crystal & system & method & remark & result \\
\hline
O interstitial near the amorphous HfO2/amorphous InGa3Zn2O8 interface & located 1.0 Å from interface 2 within a-InGa3Zn2O8, at q = +2 bonded to 1 Hf + 1 In + 2 O, at q = -2 bonded to 2 Hf + 1 In & HISS & one site in one model; the same calculation in HSE06 missed its lab check & Fermi level above the amorphous InGa3Zn2O8 VBM at which charge states +1 and 0 have equal formation energy 1.42 eV \\
Mg on Ga's site near the interface of amorphous Al2O3 on amorphous InGa3Zn2O8 & 0.3 Å into the amorphous InGa3Zn2O8 from interface 1, at a site bonded to 4 O & DFT-HSE06 & one site in one model; this method missed its lab check & Fermi level above the amorphous InGa3Zn2O8 VBM at which charge states 0 and -1 have equal formation energy 1.14 eV; E_CBM(a-InGa3Zn2O8) − ε(0/-1) 1.72 eV; Fermi level above the amorphous Al2O3 VBM at which charge states 0 and -1 have equal formation energy 0.88 eV; E_CBM(a-Al2O3) − ε(0/-1) 4.56 eV \\